Computed values

CaOCl, neutral chlorine vacancy in a sheet, 24-site supercell, all Δμ = 0 relative to the elemental phases
functional: r²SCAN
formation energy: 2.67 eV

TaMn2Si (Fm-3m), neutral Si vacancy, 32-atom cell, from the pure elements
functional: SOGGA
remark: doubtful: it includes the strain energy of another functional's geometry
formation energy: 5.97 eV

Mg3Y3PtSi2 (P-62m, hexagonal), neutral yttrium-on-magnesium antisite defect, 27-site supercell, all Δμ = 0 relative to the elemental phases
functional: SevenNet-l3i5 (machine-learned potential)
formation energy: 0.32 eV

RuCoPbO6 (P312, trigonal), neutral oxygen vacancy, 27-site supercell, all Δμ = 0 relative to the elemental phases
functional: r²SCAN
remark: doubtful
formation energy: 2.02 eV

La5GeSi2 (Fmmm, orthorhombic), neutral silicon vacancy, 32-site supercell, all Δμ = 0 relative to the elemental phases
functional: r²SCAN
formation energy: 2.65 eV

Ag2MoBr6, neutral molybdenum-on-silver antisite defect in a sheet, 36-site supercell, all Δμ = 0 relative to the elemental phases
functional: HSE
remark: doubtful: it includes the strain energy of another functional's geometry
formation energy: -1.97 eV

Pd6CuBi (P4/mmm), neutral Pd vacancy (next to 4 Cu and 8 Pd), 32-atom cell, from the pure elements
functional: GGA-PBEsol
formation energy: 1.50 eV

NdTl3 (Pm-3m, cubic), neutral neodymium vacancy, 32-atom cell, Nd-rich growth conditions
functional: MACE-MPA-0 (machine-learned potential)
formation energy: 2.42 eV

SrNiCu2 (R3m, rhombohedral), neutral copper vacancy (site 2 of 2), 32-site supercell, all Δμ = 0 relative to the elemental phases
functional: PET-OMat-S (machine-learned potential)
formation energy: 0.91 eV

In8P3As5 (P3m1, trigonal), neutral arsenic vacancy (site 4 of 5), 48-site supercell, all Δμ = 0 relative to the elemental phases
functional: SevenNet-0 (machine-learned potential)
formation energy: 1.54 eV

FeCo2PtNi4 (P4mm, tetragonal), neutral platinum-on-cobalt antisite defect, 32-site supercell, all Δμ = 0 relative to the elemental phases
functional: GGA-PBEsol
formation energy: -0.06 eV

Ca3AuSn3Ge2 (P31m, trigonal), neutral germanium vacancy, 27-site supercell, all Δμ = 0 relative to the elemental phases
functional: r²SCAN
formation energy: 0.51 eV

CoPtNi3Al3 (Pm, monoclinic), neutral interstitial carbon atom, 24-site supercell, all Δμ = 0 relative to the elemental phases
functional: SevenNet-0 (machine-learned potential)
formation energy: 1.62 eV

Ag4Br3I (I-42m, tetragonal), neutral bromine-on-iodine antisite defect, 32-site supercell, all Δμ = 0 relative to the elemental phases
functional: PET-OMat-S (machine-learned potential)
formation energy: -0.17 eV

Cs2RbGaF6 (Fm-3m), neutral Rb vacancy, 40-atom cell, from the pure elements
functional: r²SCAN
formation energy: 6.77 eV

InAl3As3Sb (Amm2, orthorhombic), neutral aluminum vacancy (next to 2 As and 2 Sb), 32-site supercell, all Δμ = 0 relative to the elemental phases
functional: OFR2
remark: doubtful: it includes the strain energy of another functional's geometry
formation energy: 3.19 eV

Mg2Hf2Zr (I4/mmm, tetragonal), neutral zirconium vacancy, 25-site supercell, all Δμ = 0 relative to the elemental phases
functional: r2SCAN+SOC
remark: doubtful: it includes the strain energy of another functional's geometry
formation energy: 3.06 eV

In3GaAl3P7 (Imm2, orthorhombic), neutral indium vacancy (site 3 of 3), 28-site supercell, all Δμ = 0 relative to the elemental phases
functional: r2SCAN+D4
formation energy: 4.82 eV

W3Mo (C2/m, monoclinic), neutral tungsten vacancy (site 3 of 3), 32-atom cell, Mo-rich growth conditions
functional: GGA-PBEsol
remark: doubtful
formation energy: 3.32 eV

UPdIn (P31m, trigonal), neutral indium-on-palladium antisite defect (next to 6 In and 3 U), 27-site supercell, all Δμ = 0 relative to the elemental phases
functional: r²SCAN
remark: doubtful: it includes the strain energy of another functional's geometry
formation energy: 1.28 eV

YAM (Y4Al2O9), neutral yttrium vacancy (site 4 of 4), 60-site supercell, all Δμ = 0 relative to the elemental phases
functional: r²SCAN
formation energy: 15.10 eV

LaCo2BP (I4mm), neutral La vacancy, 25-atom cell, from the pure elements
functional: r²SCAN
formation energy: 3.44 eV

Mg2BiO4 (I41/amd), neutral Bi vacancy, 28-atom cell, from the pure elements
functional: HSE
remark: doubtful: it includes the strain energy of another functional's geometry
formation energy: 7.46 eV

SnSi7C2Ge6 (Imm2), neutral Sn-on-Si antisite (next to 4 Ge), 32-atom cell, from the pure elements
functional: GGA-PBEsol
formation energy: 1.15 eV